crystal, symmetry, system, method, remark, result, experimental value
ordered PbSe₀.₂₅Te₀.₇₅, Pm, "neutral antisite selenium on the tellurium sublattice (site 1 of 3), 32-atom supercell, referenced to the pure elements", revTPSS, doubtful: it includes the strain energy of another functional's geometry, ΔEf -0.17 eV, -
Y₂AgSe, Cmcm, -, PBEsol, -, average DOS within approximately ±0.2 eV of the Fermi level 0.520 states/eV per atom, -
Ba3Lu2O6, I4/mmm, "(101) surface, 4.2 Å film", HSE06, -, specific surface energy 0.64 J/m^2, -
CaCO₃, P1̄, "(001) surface plane, film 18.7 angstroms in thickness", HISS, doubtful: it includes the strain energy of another functional's geometry, specific surface energy 0.40 J/m^2, "CaCO3 (R-3c): surface energy = 0.23 J/m² (single crystal, 298 K)"